Computed values

Within MACE-MPA-0 (machine-learned potential), BeSn₂ZnTe₄ in C2/m, no. 12 (-2% biaxial strain in the (001) plane) is found to have a mean atomic volume of 25.9 A^3/atom.
Within HSEsol, Ta₅VCr₂ in I4/mmm, no. 139 (+4.5% biaxial strain in the (110) plane) is found to have a DOS near EF (about ±0.2 eV) of 0.836 states/eV per atom, a strain energy per atom of 62.88 meV/atom and an average in-plane stress (tensile positive) of 14.67 GPa.